Calculated properties

[r2SCAN with HSE06 band edges] CuAl on SiGe(110) (remark: this method failed its lab check): n-type Schottky barrier height = 0.79 eV, p-type Schottky barrier height = 0.25 eV
[r2SCAN with HSE06 band edges] Ni₂Ge/α-Ga₂O₃(0001) interface (remark: this method failed its lab check): n-type Schottky barrier height = 2.02 eV, p-type Schottky barrier height = 2.60 eV
[r2SCAN+rVV10 with HSE06 band edges] cubic YB₁₂(100)/tetragonal SrTiN₂(001) interface (remark: this method failed a lab check: a barrier's change between two metals on one substrate): n-type Schottky barrier height = -0.05 eV, p-type Schottky barrier height = 1.97 eV
[r2SCAN with HSE06 band edges] YSb on InGaP2(110) (remark: this method failed a lab check: a barrier's change between two contacts on one III–V crystal; this method failed a lab check: a barrier's change between two nitrides or other such compounds on Si or Ge): n-type Schottky barrier height = 0.94 eV, p-type Schottky barrier height = 0.79 eV
[r2SCAN with HSE06 band edges] HfGe2 on β-Ga2O3(100) (remark: this method failed its lab check): n-type Schottky barrier height = 0.14 eV, p-type Schottky barrier height = 4.05 eV
[r2SCAN with HSE06 band edges] Y3Si5 on CdTe(110) (remark: this method failed a lab check: a barrier's change between two contacts on one III–V crystal; this method failed a lab check: a barrier's change between two nitrides or other such compounds on Si or Ge): n-type Schottky barrier height = 0.14 eV, p-type Schottky barrier height = 1.10 eV
[r2SCAN+rVV10 with HSE06 band edges] cubic Nb₃Au(110)/cubic TiPtGe(110) interface (remark: this method failed a lab check: a barrier's change between two metals on one substrate): n-type Schottky barrier height = 0.98 eV, p-type Schottky barrier height = 0.53 eV
[r2SCAN+rVV10 with HSE06 band edges] Fm-3m ErAs(100) on R-3m CaCN2(01-12) (remark: this method failed a lab check: a barrier's change between two metals on one substrate; 4f levels left out): n-type Schottky barrier height = 2.15 eV, p-type Schottky barrier height = 2.70 eV